Relaxed structures from a DFT study of the reaction O-Co(iPr-amd)* + H2O + H2O → O-Co(OH)* + HiPr-amd + H2O (co-reactant's ligand exchange; following O-H* + Co(iPr-amd)2 → O-Co(iPr-amd)* + HiPr-amd; the grafted Co is bonded to one O and one OH of the surface; iPr-amd = N,N'-diisopropylacetamidinato) on α-cristobalite SiO2(101) with 4.9 single silanols per nm²

They can include metastable forms and reference structures, such as a clean host or a free molecule. Learned potentials proposed many of the starting structures, and made any amorphous part.

A slab (C8CoH32N2O64Si32, net moment 3 μB), relaxed in r2SCAN+rVV10 with the first 40 atoms held:
139
Lattice="12.8567 0 0 -2.0524 12.6918 0 0 0 27.5" pbc="T T F"
H 7.08 2.814 6
H 3.353 5.987 6
H -0.375 9.16 6
H 8.755 12.333 6
H 1.73 0.184 6.474
H 10.859 3.357 6.474
H 7.132 6.53 6.474
H 3.405 9.703 6.474
O 5.86 1.102 7.332
O 2.133 4.275 7.332
O 11.262 7.448 7.332
O 7.535 10.621 7.332
Si 6.589 2.542 7.355
Si 2.862 5.715 7.355
Si -0.866 8.888 7.355
Si 8.264 12.061 7.355
Si 2.254 0.294 7.843
O 9.266 0.518 7.774
Si 11.383 3.467 7.843
O 5.539 3.691 7.774
Si 7.656 6.64 7.843
O 1.812 6.864 7.774
Si 3.929 9.813 7.843
O 10.942 10.037 7.774
O 0 2.816 7.898
O 9.129 5.989 7.898
O 5.402 9.162 7.898
O 1.675 12.335 7.898
Si 5.232 0.017 8.345
O 2.383 1.84 8.29
Si 1.505 3.19 8.345
O 11.512 5.013 8.29
Si 10.634 6.363 8.345
O 7.785 8.186 8.29
Si 6.907 9.536 8.345
O 4.058 11.358 8.29
O 7.806 2.577 8.414
O 4.078 5.75 8.414
O 0.351 8.923 8.414
O 9.48 12.096 8.414
Si 9.107 1.719 8.852
O 10.406 2.676 8.866
Si 5.38 4.896 8.851
O 6.681 5.851 8.862
Si 1.649 8.063 8.853
O 2.954 9.018 8.862
Si 10.779 11.236 8.855
O -0.778 12.195 8.862
O 5.223 0.661 9.829
O 1.52 3.823 9.827
O 10.648 7 9.826
O 6.94 10.188 9.818
O 1.457 7.462 10.338
O 10.576 10.654 10.346
O 8.923 1.144 10.355
O 5.211 4.346 10.36
O 0.035 2.178 11.248
O 5.457 8.523 11.204
Si 6.255 9.928 11.246
Si 4.529 0.432 11.271
Si 0.835 3.589 11.264
O 9.187 5.348 11.257
Si 9.975 6.766 11.267
O 1.69 11.72 11.253
O 3.568 1.672 11.644
O -0.177 4.81 11.58
O 8.955 7.974 11.597
O 5.225 11.132 11.574
Si 9.391 1.355 11.892
Si 5.657 4.578 11.898
Si 1.919 7.718 11.872
Si 11.073 10.858 11.879
O 3.393 7.1 12.135
O -0.328 10.229 12.112
O 10.854 0.752 12.173
O 7.118 3.956 12.193
O 2.048 9.281 12.197
O -1.678 12.43 12.237
O 9.479 2.919 12.275
O 5.785 6.144 12.284
O 5.727 0.436 12.383
Si 12.413 1.116 12.385
O 1.974 3.606 12.408
Si 8.675 4.312 12.398
O 11.129 6.786 12.4
Si 4.928 7.509 12.362
O 7.397 9.954 12.389
Si 1.213 10.663 12.423
Si -0.395 5.928 12.734
Si 8.73 9.101 12.741
Si 5.001 12.269 12.689
O 8.323 0.558 12.826
Si 3.325 2.799 12.794
O 4.583 3.822 12.83
O 0.871 6.927 12.826
O 9.996 10.096 12.828
O 5.145 8.257 13.805
O -0.193 1.779 13.853
O 8.933 4.977 13.867
O 1.475 11.266 13.854
O -0.743 5.194 14.15
H 6.049 8.213 14.148
O 4.659 11.512 14.13
H 0.708 1.705 14.197
O 3.042 2.171 14.249
H 9.857 4.973 14.159
O 8.369 8.383 14.161
H 4.822 10.556 14.154
H 6.332 2.34 14.282
H -0.327 4.341 14.316
H 8.766 7.523 14.335
H 3.817 1.841 14.788
Co 2.754 12.128 14.888
H 6.576 4.433 15.34
C 6.274 2.304 15.375
H 7.916 0.89 15.542
H 8.411 2.587 15.505
N 5.247 1.284 15.633
H 4.884 3.97 15.556
C 5.91 3.719 15.83
C 7.656 1.893 15.881
H 0.865 10.099 16.61
H -0.227 11.461 16.838
N 2.285 12.343 16.812
C 4.873 0.854 16.862
H 6.026 3.85 16.907
H 7.71 1.909 16.972
C 0.493 10.817 17.345
H 3.079 10.019 17.906
C 1.65 11.635 17.905
C 5.005 1.66 18.119
H 4.346 2.529 18.067
H -0.018 10.272 18.14
H 6.02 2.034 18.231
C 2.665 10.741 18.614
H 1.243 12.355 18.627
H 4.75 1.075 18.999
H 3.492 11.327 19.019
H 2.196 10.19 19.431

A slab (CoH16O65Si32, net moment 1 μB), relaxed in r2SCAN+rVV10 with the first 40 atoms held:
114
Lattice="12.8567 0 0 -2.0524 12.6918 0 0 0 27.5" pbc="T T F"
H 7.08 2.814 6
H 3.353 5.987 6
H -0.375 9.16 6
H 8.755 12.333 6
H 1.73 0.184 6.474
H 10.859 3.357 6.474
H 7.132 6.53 6.474
H 3.405 9.703 6.474
O 5.86 1.102 7.332
O 2.133 4.275 7.332
O 11.262 7.448 7.332
O 7.535 10.621 7.332
Si 6.589 2.542 7.355
Si 2.862 5.715 7.355
Si -0.866 8.888 7.355
Si 8.264 12.061 7.355
Si 2.254 0.294 7.843
O 9.266 0.518 7.774
Si 11.383 3.467 7.843
O 5.539 3.691 7.774
Si 7.656 6.64 7.843
O 1.812 6.864 7.774
Si 3.929 9.813 7.843
O 10.942 10.037 7.774
O 0 2.816 7.898
O 9.129 5.989 7.898
O 5.402 9.162 7.898
O 1.675 12.335 7.898
Si 5.232 0.017 8.345
O 2.383 1.84 8.29
Si 1.505 3.19 8.345
O 11.512 5.013 8.29
Si 10.634 6.363 8.345
O 7.785 8.186 8.29
Si 6.907 9.536 8.345
O 4.058 11.358 8.29
O 7.806 2.577 8.414
O 4.078 5.75 8.414
O 0.351 8.923 8.414
O 9.48 12.096 8.414
Si 9.112 1.727 8.834
O 10.409 2.681 8.863
Si 5.374 4.894 8.864
O 6.681 5.843 8.862
Si 1.643 8.062 8.854
O 2.953 9.013 8.865
Si 10.774 11.237 8.85
O -0.774 12.188 8.863
O 1.54 3.828 9.823
O 10.647 7.018 9.818
O 6.957 10.118 9.849
O 5.32 0.577 9.875
O 8.946 1.149 10.328
O 1.38 7.481 10.335
O 10.51 10.688 10.341
O 5.17 4.35 10.373
O 1.694 11.585 11.142
O 0.066 2.15 11.2
O 9.121 5.412 11.215
Si 4.564 0.269 11.265
Si 0.871 3.555 11.26
Si 9.972 6.789 11.261
O 5.452 8.485 11.287
Si 6.304 9.853 11.295
O 3.632 1.527 11.616
O -0.146 4.751 11.614
O 8.995 8.02 11.622
O 5.354 11.142 11.596
Si 9.427 1.455 11.837
Si 5.622 4.536 11.924
Si 1.861 7.672 11.868
Si 11.018 10.886 11.864
O 3.337 7.05 12.022
O -0.401 10.193 12.015
O 7.107 3.936 12.133
O 10.855 0.792 12.161
O 9.536 3.018 12.178
O -1.666 12.449 12.243
O 1.951 9.226 12.282
Si 12.42 1.136 12.366
O 2.038 3.509 12.378
Si 8.645 4.36 12.355
O 5.692 6.087 12.369
O 11.133 6.731 12.378
Si 4.844 7.47 12.422
Si 1.116 10.62 12.353
O 5.656 0.109 12.538
O 7.403 9.877 12.475
Si 5.161 12.273 12.702
O 8.288 0.751 12.756
Si 3.355 2.65 12.758
O 4.605 3.67 12.847
Si -0.413 5.869 12.758
O 0.852 6.869 12.847
Si 8.784 9.09 12.824
O 9.969 10.181 12.859
O 1.287 11.41 13.738
O -0.204 1.842 13.816
O 8.839 5.004 13.83
O 4.986 8.155 13.868
H 3.107 0.905 14.137
Co 3.102 11.404 14.095
H 0.689 1.78 14.182
O 3.033 1.873 14.151
O -0.773 5.144 14.167
H 9.744 5.097 14.158
O 5.055 11.652 14.238
H -0.46 4.242 14.301
O 8.726 8.402 14.278
H 4.272 8.715 14.274
H 8.239 7.58 14.387
H 5.539 10.853 14.487
H 2.354 9.439 15.026
O 3.225 9.851 14.975

A slab (CoH16O65Si32, net moment 1 μB), relaxed in r2SCAN+rVV10 with the first 40 atoms held:
114
Lattice="12.8567 0 0 -2.0524 12.6918 0 0 0 27.5" pbc="T T F"
H 7.08 2.814 6
H 3.353 5.987 6
H -0.375 9.16 6
H 8.755 12.333 6
H 1.73 0.184 6.474
H 10.859 3.357 6.474
H 7.132 6.53 6.474
H 3.405 9.703 6.474
O 5.86 1.102 7.332
O 2.133 4.275 7.332
O 11.262 7.448 7.332
O 7.535 10.621 7.332
Si 6.589 2.542 7.355
Si 2.862 5.715 7.355
Si -0.866 8.888 7.355
Si 8.264 12.061 7.355
Si 2.254 0.294 7.843
O 9.266 0.518 7.774
Si 11.383 3.467 7.843
O 5.539 3.691 7.774
Si 7.656 6.64 7.843
O 1.812 6.864 7.774
Si 3.929 9.813 7.843
O 10.942 10.037 7.774
O 0 2.816 7.898
O 9.129 5.989 7.898
O 5.402 9.162 7.898
O 1.675 12.335 7.898
Si 5.232 0.017 8.345
O 2.383 1.84 8.29
Si 1.505 3.19 8.345
O 11.512 5.013 8.29
Si 10.634 6.363 8.345
O 7.785 8.186 8.29
Si 6.907 9.536 8.345
O 4.058 11.358 8.29
O 7.806 2.577 8.414
O 4.078 5.75 8.414
O 0.351 8.923 8.414
O 9.48 12.096 8.414
Si 9.112 1.727 8.833
O 10.409 2.682 8.863
Si 5.374 4.894 8.862
O 6.68 5.844 8.862
Si 1.643 8.062 8.854
O 2.953 9.014 8.865
Si 10.775 11.237 8.851
O -0.774 12.188 8.863
O 1.541 3.831 9.821
O 10.642 7.017 9.82
O 6.954 10.122 9.848
O 5.319 0.58 9.874
O 8.949 1.142 10.325
O 1.39 7.479 10.335
O 10.512 10.689 10.342
O 5.168 4.343 10.369
O 1.695 11.591 11.147
O 0.068 2.155 11.2
O 9.114 5.426 11.231
Si 4.564 0.276 11.266
Si 0.872 3.561 11.259
Si 9.971 6.799 11.268
O 5.449 8.496 11.294
Si 6.301 9.864 11.294
O 3.632 1.534 11.616
O -0.144 4.758 11.613
O 9.002 8.035 11.629
O 5.354 11.155 11.595
Si 9.434 1.458 11.83
Si 5.627 4.532 11.918
Si 1.868 7.674 11.87
Si 11.024 10.89 11.864
O 3.344 7.054 12.035
O -0.396 10.195 12.014
O 7.109 3.923 12.123
O 10.86 0.792 12.159
O 9.546 3.023 12.156
O -1.659 12.454 12.238
O 1.957 9.23 12.277
Si 12.424 1.139 12.365
O 2.039 3.517 12.377
Si 8.644 4.355 12.356
O 5.705 6.086 12.35
O 11.136 6.737 12.381
Si 4.856 7.466 12.423
Si 1.121 10.622 12.355
O 5.657 0.121 12.538
O 7.403 9.893 12.471
Si 5.162 12.289 12.701
O 8.293 0.762 12.754
Si 3.355 2.658 12.758
O 4.606 3.677 12.847
Si -0.41 5.874 12.759
O 0.856 6.874 12.847
Si 8.783 9.109 12.827
O 9.978 10.189 12.864
O 1.293 11.402 13.745
O -0.201 1.843 13.816
O 8.823 4.968 13.844
O 5.019 8.129 13.878
H 3.111 0.917 14.143
Co 3.106 11.399 14.101
H 0.693 1.788 14.18
O 3.031 1.884 14.152
O -0.762 5.149 14.169
H 9.72 5.112 14.169
O 5.055 11.672 14.239
H -0.461 4.242 14.295
O 8.712 8.435 14.288
H 4.316 8.707 14.281
H 8.068 7.741 14.449
H 5.56 10.893 14.504
H 2.396 9.404 15.007
O 3.257 9.836 14.964

A slab (CoH16O65Si32, net moment 1 μB), relaxed in r2SCAN+rVV10 with the first 40 atoms held:
114
Lattice="12.8567 0 0 -2.0524 12.6918 0 0 0 27.5" pbc="T T F"
H 7.08 2.814 6
H 3.353 5.987 6
H -0.375 9.16 6
H 8.755 12.333 6
H 1.73 0.184 6.474
H 10.859 3.357 6.474
H 7.132 6.53 6.474
H 3.405 9.703 6.474
O 5.86 1.102 7.332
O 2.133 4.275 7.332
O 11.262 7.448 7.332
O 7.535 10.621 7.332
Si 6.589 2.542 7.355
Si 2.862 5.715 7.355
Si -0.866 8.888 7.355
Si 8.264 12.061 7.355
Si 2.254 0.294 7.843
O 9.266 0.518 7.774
Si 11.383 3.467 7.843
O 5.539 3.691 7.774
Si 7.656 6.64 7.843
O 1.812 6.864 7.774
Si 3.929 9.813 7.843
O 10.942 10.037 7.774
O 0 2.816 7.898
O 9.129 5.989 7.898
O 5.402 9.162 7.898
O 1.675 12.335 7.898
Si 5.232 0.017 8.345
O 2.383 1.84 8.29
Si 1.505 3.19 8.345
O 11.512 5.013 8.29
Si 10.634 6.363 8.345
O 7.785 8.186 8.29
Si 6.907 9.536 8.345
O 4.058 11.358 8.29
O 7.806 2.577 8.414
O 4.078 5.75 8.414
O 0.351 8.923 8.414
O 9.48 12.096 8.414
Si 9.111 1.726 8.837
O 10.408 2.681 8.863
Si 5.375 4.891 8.859
O 6.679 5.845 8.864
Si 1.649 8.067 8.865
O 2.957 9.016 8.86
Si 10.771 11.235 8.853
O -0.777 12.186 8.864
O 1.517 3.82 9.827
O 10.659 7.011 9.819
O 6.933 10.153 9.835
O 5.316 0.598 9.862
O 8.939 1.151 10.333
O 10.478 10.675 10.336
O 5.173 4.311 10.356
O 1.455 7.537 10.38
O 1.669 11.602 11.092
Si 4.524 0.295 11.233
O 0.029 2.163 11.234
O 9.119 5.391 11.196
Si 9.96 6.775 11.246
Si 0.845 3.566 11.268
O 5.454 8.491 11.252
Si 6.267 9.886 11.273
O 3.581 1.555 11.555
O -0.153 4.785 11.611
O 8.964 8 11.574
O 5.284 11.133 11.607
Si 9.39 1.436 11.856
Si 5.608 4.502 11.908
Si 1.87 7.766 11.938
Si 10.981 10.865 11.863
O -0.425 10.203 11.996
O 10.819 0.786 12.193
O 9.51 3 12.206
O 7.101 3.935 12.153
O 3.349 7.178 12.2
O -1.731 12.428 12.244
O 5.673 6.064 12.304
Si 1.07 10.705 12.349
Si 12.385 1.13 12.389
O 2.015 3.532 12.382
Si 8.642 4.354 12.352
O 11.101 6.745 12.388
Si 4.908 7.482 12.418
O 1.923 9.319 12.361
O 7.391 9.923 12.429
O 5.609 0.161 12.508
Si 3.321 2.641 12.738
Si 5.089 12.264 12.721
O 8.24 0.725 12.755
O 4.587 3.649 12.833
Si -0.421 5.906 12.753
O 0.826 6.923 12.848
Si 8.724 9.068 12.768
O 9.957 10.104 12.858
O 1.152 11.626 13.658
O -0.214 1.813 13.844
O 8.891 5.043 13.808
O 5.198 8.179 13.857
H 3.032 0.852 14.046
O 2.997 1.829 14.104
H 9.796 4.983 14.149
H 0.687 1.75 14.19
O -0.787 5.178 14.162
H 6.092 8.083 14.211
O 8.398 8.299 14.161
Co 2.954 11.688 14.153
H -0.398 4.315 14.341
H 8.739 7.404 14.278
O 4.96 11.675 14.26
H 5.165 10.753 14.473
O 2.861 10.533 15.455
H 1.951 10.242 15.587

A slab (CoH16O65Si32, net moment 3 μB), relaxed in r2SCAN+rVV10 with the first 40 atoms held:
114
Lattice="12.8567 0 0 -2.0524 12.6918 0 0 0 27.5" pbc="T T F"
H 7.08 2.814 6
H 3.353 5.987 6
H -0.375 9.16 6
H 8.755 12.333 6
H 1.73 0.184 6.474
H 10.859 3.357 6.474
H 7.132 6.53 6.474
H 3.405 9.703 6.474
O 5.86 1.102 7.332
O 2.133 4.275 7.332
O 11.262 7.448 7.332
O 7.535 10.621 7.332
Si 6.589 2.542 7.355
Si 2.862 5.715 7.355
Si -0.866 8.888 7.355
Si 8.264 12.061 7.355
Si 2.254 0.294 7.843
O 9.266 0.518 7.774
Si 11.383 3.467 7.843
O 5.539 3.691 7.774
Si 7.656 6.64 7.843
O 1.812 6.864 7.774
Si 3.929 9.813 7.843
O 10.942 10.037 7.774
O 0 2.816 7.898
O 9.129 5.989 7.898
O 5.402 9.162 7.898
O 1.675 12.335 7.898
Si 5.232 0.017 8.345
O 2.383 1.84 8.29
Si 1.505 3.19 8.345
O 11.512 5.013 8.29
Si 10.634 6.363 8.345
O 7.785 8.186 8.29
Si 6.907 9.536 8.345
O 4.058 11.358 8.29
O 7.806 2.577 8.414
O 4.078 5.75 8.414
O 0.351 8.923 8.414
O 9.48 12.096 8.414
Si 9.107 1.721 8.849
O 10.408 2.676 8.864
Si 5.377 4.891 8.855
O 6.679 5.848 8.863
Si 1.648 8.065 8.854
O 2.954 9.017 8.864
Si 10.78 11.237 8.854
O -0.775 12.194 8.863
O 5.26 0.654 9.823
O 1.533 3.837 9.822
O 10.657 7.01 9.821
O 6.904 10.167 9.834
O 1.436 7.494 10.349
O 8.929 1.149 10.351
O 5.192 4.31 10.352
O 10.585 10.669 10.353
O 0.09 2.169 11.233
O 9.169 5.371 11.227
O 1.748 11.677 11.243
Si 4.571 0.403 11.255
Si 0.865 3.591 11.264
Si 9.976 6.775 11.258
O 5.467 8.526 11.298
Si 6.259 9.935 11.293
O 3.557 1.617 11.573
O -0.16 4.792 11.598
O 8.974 7.994 11.592
O 5.257 11.158 11.649
Si 9.425 1.392 11.873
Si 5.657 4.519 11.892
Si 1.917 7.7 11.884
Si 11.079 10.871 11.885
O 10.883 0.769 12.14
O 7.135 3.918 12.144
O 3.384 7.066 12.092
O -0.314 10.248 12.114
O 9.532 2.958 12.234
O 5.764 6.084 12.264
O 2.045 9.258 12.274
O -1.655 12.439 12.26
O 5.742 0.447 12.38
Si 12.436 1.131 12.376
O 2.023 3.607 12.395
Si 8.677 4.323 12.368
O 11.133 6.773 12.389
Si 4.917 7.455 12.396
O 7.431 9.971 12.408
Si 1.227 10.653 12.409
Si 3.337 2.725 12.737
Si -0.4 5.914 12.744
Si 5.04 12.339 12.725
O 8.366 0.622 12.832
O 4.612 3.716 12.834
O 0.868 6.912 12.836
Si 8.753 9.103 12.756
O 10.02 10.103 12.841
O -0.193 1.817 13.837
O 8.913 4.999 13.831
O 1.49 11.343 13.833
O 5.048 8.085 13.883
O 2.998 1.961 14.137
H 3.288 1.042 14.209
H 0.714 1.779 14.174
H 9.821 4.963 14.163
O -0.758 5.188 14.158
O 8.426 8.376 14.172
O 4.708 11.721 14.219
H -0.371 4.322 14.325
H 8.765 7.485 14.31
H 5.928 8.136 14.273
H 5.379 11.328 14.789
Co 2.864 11.062 14.988
O 3.79 10.54 16.405
H 3.406 10.139 17.185
